First-principles data

Within r2SCAN with semicore states, an O atom (bonded to 3 In and 1 Zn at 2.02 to 2.30 Å) in InGaZnO4 (amorphous, low density, 5.53 g/cm³) (pristine structure from quench run 7) (remark: such values missed their lab check; a learned potential made the glass) is found to have a ¹⁷O quadrupolar coupling constant C_Q of 2.00 MHz.